Simulation summary

Q: What does B3LYP-D4/C-PCM with no outer waters give for aqueous [MoF6(OH)]⁻ (capped octahedral, singlet)?
A: The smallest bond length between Mo and F is 1.896 Å, the longest Mo–F bond is 1.939 Å and the Mo–OH distance is 1.865 Å.

Q: What does B3LYP-D4/C-PCM with no outer waters give for [MoF2(OH)2(H2O)2] (solvent: water) (distorted octahedral, triplet)?
A: The smallest bond length between Mo and F is 1.961 Å, the longest Mo–F bond is 1.978 Å, the shortest distance from Mo to a coordinated hydroxide oxygen is 1.906 Å, the longest Mo–OH bond length is 1.927 Å, the shortest Mo–Ow bond distance is 2.194 Å and the Mo–H2O bond length (max) is 2.291 Å.

Task: estimate the B3LYP-D4/C-PCM with no outer waters result for aqueous [MoOF4(H2O)]⁻ (distorted octahedral, doublet).
Answer: smallest bond length between Mo and F 1.949 Å, longest Mo–F bond 1.955 Å, d(Mo–O_oxo) 1.675 Å and length of the Mo–O(aqua) bond 2.432 Å

Task: estimate the B3LYP-D4/C-PCM with no outer waters result for the aqueous species MoF3(OH)2(H2O)⁻ (distorted octahedral, triplet).
Answer: smallest bond length between Mo and F 1.975 Å, longest Mo–F bond 2.020 Å, shortest distance from Mo to a coordinated hydroxide oxygen 1.915 Å, longest Mo–OH bond length 1.937 Å and length of the Mo–O(aqua) bond 2.304 Å